First-principles data

PuRbGeSe$_4$ [P-1] | r2SCAN+rVV10 | theoretical E$_g$ (direct) 0.75 eV | theoretical band gap including spin-orbit coupling 0.61 eV
Pb$_2$Cs$_2$Si$_2$O$_7$ [P-3m1] | DFT-HSE06 | theoretical E$_g$ (direct) 4.50 eV | theoretical band gap including spin-orbit coupling 4.37 eV | theoretical lowest direct energy gap with spin–orbit effects 4.42 eV
YCr2MoO6 [R3] | DFT-HSE06 | theoretical E$_g$ (direct) 3.55 eV
Pu$_3$KCs$_4$O$_{12}$ [Immm] | DFT-HSE06 | theoretical E$_g$ (direct) 2.21 eV